Simulation summary

With r2SCAN with spin–orbit coupling, we obtain for LiYbBi (Pnma) (remark: The undoped crystal's own electrons and holes change the coefficient by 10 μV/K or more up to 10²¹ per cm³ at 300 K, up to 10²¹ at 600 K and up to 10²¹ at 900 K, and the second set's often at heavier doping and lower temperature too. Those values, of which some even have their sign reversed, hang on the overlap, and on giving electrons and holes the same relaxation time. r2SCAN can close a real gap; The holes are so heavy that they may hop rather than move in bands, which the calculation assumes) an intrinsic Seebeck coefficient along the c axis at 300 K of -65 μV/K, an intrinsic Seebeck coefficient along the c axis at 600 K of -71 μV/K and an intrinsic Seebeck coefficient along the c axis at 900 K of -69 μV/K. Calculations on Ca₂W₃O₈ (Cm) with r2SCAN+U with spin–orbit coupling yield an intrinsic Seebeck coefficient at 900 K of 140 μV/K. With r2SCAN with spin–orbit coupling, we obtain for Ba₃Bi₂MgO₉ (P3̄m1) (remark: The undoped crystal's own electrons and holes change the coefficient by 10 μV/K or more up to 10²¹ per cm³ at 300 K, up to 10²¹ at 600 K and up to 10²¹ at 900 K, and the second set's often at heavier doping and lower temperature too. Those values, of which some even have their sign reversed, hang on the overlap, and on giving electrons and holes the same relaxation time. r2SCAN can close a real gap. HSE06 gives these bands a gap of 0.74 eV) an intrinsic a-axis thermopower at 300 K of -21 μV/K, an intrinsic a-axis thermopower at 600 K of -37 μV/K, an intrinsic a-axis thermopower at 900 K of -48 μV/K, an intrinsic Seebeck coefficient along the c axis at 300 K of -30 μV/K, an intrinsic Seebeck coefficient along the c axis at 600 K of -45 μV/K and an intrinsic Seebeck coefficient along the c axis at 900 K of -53 μV/K. With HSE06 with spin–orbit coupling, we obtain for ZrRh₃B (Pm3̄m) an intrinsic Seebeck coefficient at 300 K of -11 μV/K, an intrinsic Seebeck coefficient at 600 K of -12 μV/K and an intrinsic Seebeck coefficient at 900 K of 0 μV/K. With HSE06 with spin–orbit coupling, we obtain for Ca₂BiIrO₈ (Cmmm) (remark: The electrons are so heavy that they may hop rather than move in bands, which the calculation assumes) an intrinsic a-axis thermopower at 600 K of 847 μV/K, an intrinsic a-axis thermopower at 900 K of 612 μV/K, a Seebeck coefficient Sb of the undoped material at 600 K of -119 μV/K, a Seebeck coefficient Sb of the undoped material at 900 K of -28 μV/K, an intrinsic Seebeck coefficient along the c axis at 600 K of 808 μV/K and an intrinsic Seebeck coefficient along the c axis at 900 K of 629 μV/K. With HSE06 with spin–orbit coupling, we obtain for ordered Sn₀.₅Si₀.₅Se₂ (P4̄2c) an intrinsic a-axis thermopower at 900 K of -620 μV/K and an intrinsic Seebeck coefficient along the c axis at 900 K of -576 μV/K. Calculations on ordered Mg₀.₅Hg₀.₅Se (P3m1) with r2SCAN with spin–orbit coupling (remark: The undoped crystal's own electrons and holes change the coefficient by 10 μV/K or more up to 10¹⁸ per cm³ at 600 K and up to 10¹⁹ at 900 K, and the second set's often at heavier doping and lower temperature too. Those values, of which some even have their sign reversed, hang on the gap, and on giving electrons and holes the same relaxation time. r2SCAN usually makes a gap too narrow. HSE06 gives these bands a gap of 1.03 eV) yield an intrinsic a-axis thermopower at 600 K of -395 μV/K, an intrinsic a-axis thermopower at 900 K of -260 μV/K, an intrinsic Seebeck coefficient along the c axis at 600 K of -531 μV/K and an intrinsic Seebeck coefficient along the c axis at 900 K of -368 μV/K. Calculations on HfPtGe (Pnma) with HSE06 with spin–orbit coupling yield an intrinsic a-axis thermopower at 300 K of 17 μV/K, an intrinsic a-axis thermopower at 600 K of 40 μV/K, an intrinsic a-axis thermopower at 900 K of 43 μV/K, a Seebeck coefficient Sb of the undoped material at 300 K of -29 μV/K, a Seebeck coefficient Sb of the undoped material at 600 K of -42 μV/K and a Seebeck coefficient Sb of the undoped material at 900 K of -46 μV/K.